{"formula": "orthorhombic ordered Mg0.8Hg0.2O", "sg": "Immm", "xc": "PBE", "volume [Å³ per atom]": 11.1}
{"formula": "trigonal ordered Ge0.75Si0.25", "sg": "P3m1", "case": "uniaxial strain ∥ [11-20]: +3.6%", "xc": "Tersoff (force field)", "volume [Å³ per atom]": 22.4}
{"formula": "tetragonal ordered PbZr0.5Ti0.5O3", "sg": "P4/mmm", "xc": "r²SCAN", "volume [Å³ per atom]": 13.3}
{"formula": "CdI2-type HfSe2", "case": "at a pressure of 4 GPa", "xc": "PBE+D3(BJ)", "volume [Å³ per atom]": 22.2}
{"formula": "rhombohedral ordered LiCa2Zn0.5Cd0.5", "sg": "R-3m", "case": "biaxially strained by -3% in the (0001) plane", "xc": "PET-MAD-S 1.6 (machine-learned potential)", "volume [Å³ per atom]": 26.4}
{"formula": "monoclinic ordered Sn0.125Si0.875", "sg": "Pm", "xc": "PBE", "volume [Å³ per atom]": 22.1}
{"formula": "rhombohedral ordered Cd0.2Hg0.2Zn0.6S", "sg": "R3m", "case": "biaxially strained by +1.6% in the (0001) plane", "xc": "PBEsol", "volume [Å³ per atom]": 21.9}
{"formula": "tetragonal Mn2SrF8", "sg": "I422", "xc": "PBE+U", "volume [Å³ per atom]": 15.7}
{"formula": "In2SbAs", "sg": "P-4m2", "xc": "PBE", "volume [Å³ per atom]": 33.0}
{"formula": "hexagonal SnSSe", "sg": "P63mc", "xc": "LDA+SOC", "volume [Å³ per atom]": 22.0}
{"formula": "rhombohedral ordered K0.5Li0.5Br0.5I0.5", "sg": "R3m", "case": "at a pressure of 1.5 GPa", "xc": "PBE", "volume [Å³ per atom]": 29.8}
{"formula": "ScY2Al2N5", "sg": "R3m", "xc": "PBE", "volume [Å³ per atom]": 14.5}